Relaxed structures from a DFT study of a Si dangling bond (backed by two Si and one Ge, a centre of the Pb family) near the interface of SiO2 on Si0.75Ge0.25(001) strained to Si

They can include metastable forms and reference structures, such as a clean host or a free molecule. Learned potentials proposed many of the starting structures, and made any amorphous part.

A reaction's end (FGe20H7O70Si113), relaxed in HSE06:
211
Lattice="10.8886 0 0 0 10.8886 0 0.5327 0.1803 30.2467" pbc="T T T"
O 2.83 8.191 0.177
O 8.332 2.713 0.273
Si 4.423 4.12 0.641
Si 1.675 7.095 0.61
Si 3.948 9.314 0.647
Si 1.294 1.271 0.717
Si 7.258 1.565 0.772
Si 7.472 7.378 0.778
Si 9.162 9.106 0.758
Si 9.451 3.776 0.854
Si 2.834 5.417 1.855
Si 2.83 0.029 1.982
Si 8.332 5.523 1.982
Si 0.109 8.198 1.973
Si 5.596 8.201 1.951
Si 5.69 2.767 2.058
Si 8.303 10.849 2.099
Si 0.06 2.601 2.182
Si 4.22 1.403 3.324
Si 1.516 4.068 3.314
Si 4.218 6.777 3.264
Si 7.007 4.148 3.4
Si 9.711 6.807 3.379
Si 1.479 9.547 3.35
Si 6.865 9.55 3.408
Si 9.622 1.277 3.521
Si 2.886 2.761 4.707
Ge 5.543 5.446 4.744
Si 2.882 8.17 4.652
Si 8.308 8.188 4.706
Si 8.321 2.756 4.775
Ge 0.153 5.408 4.753
Ge 0.132 10.818 4.841
Ge 5.517 10.911 4.782
Ge 1.528 1.398 6.145
Ge 1.546 6.832 6.124
Ge 6.954 6.842 6.14
Si 4.163 9.499 6.132
Ge 6.938 1.41 6.168
Si 4.197 4.078 6.152
Si 9.671 4.06 6.17
Si 9.615 9.476 6.187
Si 11.019 2.729 7.548
Si 5.554 2.758 7.539
Si 2.876 5.446 7.533
Si 8.313 5.429 7.509
Si 5.55 8.196 7.519
Si 11.011 8.153 7.519
Si 2.855 10.872 7.519
Si 8.298 10.887 7.537
Si 4.193 1.379 8.856
Si 9.64 1.374 8.902
Si 1.517 4.072 8.88
Si 6.956 4.083 8.882
Si 4.209 6.833 8.896
Si 9.657 6.793 8.865
Si 1.485 9.515 8.867
Si 6.922 9.537 8.882
Si 2.884 2.736 10.245
Si 8.301 8.164 10.199
Si 8.299 2.748 10.276
Ge 5.578 5.438 10.269
Ge 11.008 5.411 10.257
Si 2.853 8.206 10.255
Ge 5.532 10.913 10.259
Ge 11.002 10.863 10.27
Si 9.604 9.477 11.617
Ge 1.536 1.372 11.657
Ge 6.895 1.42 11.697
Si 4.218 4.061 11.662
Si 9.652 4.07 11.68
Ge 1.517 6.804 11.658
Ge 6.978 6.834 11.672
Si 4.163 9.571 11.664
Si 11.039 2.727 13.013
Si 2.919 5.43 13.029
Si 10.938 8.123 12.99
Si 5.553 8.237 12.968
Si 8.243 10.821 12.964
Si 5.52 2.783 13.143
Si 8.331 5.434 13.071
Si 2.86 10.91 13.116
Si 9.619 1.302 14.225
Si 4.274 6.871 14.333
Si 1.423 9.448 14.307
Si 1.55 4.07 14.361
Si 6.884 9.525 14.388
Si 6.956 4.143 14.467
Si 9.638 6.816 14.461
Si 4.17 1.42 14.553
Si 8.341 2.647 15.645
Si 10.874 10.753 15.575
Si 2.811 8.131 15.658
Ge 11.089 5.431 15.759
Ge 5.765 5.744 15.827
Si 8.243 8.203 15.773
Si 2.994 2.996 15.915
Ge 5.587 10.9 15.868
O 1.024 0.848 16.405
Si 10.011 3.668 16.896
Si 9.38 9.743 17.05
Si 7.286 1.166 17.118
Si 4.193 4.606 17.062
Si 1.802 6.574 17.099
Si 4.006 9.547 17.053
H 2.243 10.97 17.31
Si 0.724 2.086 17.439
O 2.235 2.685 17.392
Ge 6.934 7.176 17.494
O 3.015 5.611 17.623
O 8.358 10.91 17.605
O 2.943 10.554 17.847
O 5.004 3.975 18.319
H 9.579 4.048 18.251
O 6.794 2.028 18.406
O 1.072 7.21 18.399
O 9.976 8.956 18.353
Si 5.345 8.553 18.655
O 11.124 1.363 18.793
Si 6.295 3.404 19.096
Si 10.612 7.685 19.142
O 7.519 4.475 19.156
O 9.574 6.427 19.183
H 2.748 10.036 19.283
Si 8 6.021 19.388
O 5.892 9.876 19.469
O 4.873 7.483 19.804
F 2.869 9.506 20.069
Si 10.855 1.337 20.383
O 5.799 3.091 20.581
O 11.007 8.194 20.616
O 9.271 1.272 20.747
O 0.62 2.683 20.947
O 7.753 6.318 20.974
Si 5.611 10.418 20.98
O 0.626 10.864 20.955
O 4.608 0.786 21.067
O 3.225 2.979 21.262
Si 4.611 7.669 21.401
Si 4.683 2.347 21.476
Si 10.902 9.496 21.568
O 7.01 10.952 21.559
O 1.592 5.01 21.654
O 3.088 7.268 21.738
Si 8.56 0.294 21.84
Si 1.764 3.393 21.826
O 5.027 9.175 21.837
O 9.318 9.756 21.812
O 5.548 6.66 22.244
Si 7.047 6.107 22.424
Si 2.343 6.11 22.569
O 7.018 4.548 22.882
O 5.201 2.561 22.994
O 0.745 9.212 22.968
O 8.722 0.956 23.296
O 1.506 2.877 23.329
O 3.455 5.26 23.377
O 7.767 6.958 23.598
O 1.351 6.762 23.654
Si 6.206 3.511 23.834
H 1.978 3.274 24.066
Si 0.672 8.134 24.16
O 10.043 7.804 24.527
Si 8.08 1.213 24.743
O 7.189 2.559 24.686
O 5.345 4.378 24.897
Si 3.923 5.125 24.901
Si 8.613 7.241 24.945
O 7.182 10.811 25.176
O 1.4 8.723 25.457
O 2.759 4.205 25.567
O 4.047 6.575 25.583
O 9.313 1.459 25.758
O 8.77 5.842 25.761
O 7.948 8.372 25.904
O 5.435 8.833 25.975
Si 6.879 9.56 26.167
H 2.871 10.657 26.15
O 0.76 2.693 26.408
Si 4.532 7.669 26.668
Si 2.157 9.482 26.66
Si 10.153 2.248 26.878
Si 2.034 3.573 26.862
O 9.364 3.628 27.225
Si 8.981 5.207 27.232
O 3.231 8.413 27.281
O 3.116 2.633 27.601
O 5.298 4.159 27.667
O 6.919 10.188 27.668
O 1.619 4.789 27.828
O 5.381 6.842 27.785
O 1.079 9.972 27.768
O 5.368 1.458 27.996
O 7.6 5.387 28.044
O 10.181 6.039 27.961
O 10.339 1.197 28.104
Si 4.571 2.834 28.266
Si 6.022 5.458 28.335
Si 6.156 0.244 28.736
Si 0.584 5.538 28.807
Si 11.023 10.781 28.796
O 9.929 9.759 29.429
O 1.395 6.732 29.53
H 7.727 7.316 29.593
O 5.113 10.211 29.564
O 7.225 0.949 29.714
O 4.42 3.14 29.85
O 10.927 4.47 29.878
O 5.784 5.37 29.943
H 2.384 2.404 30.006
O 0.974 0.361 30.09
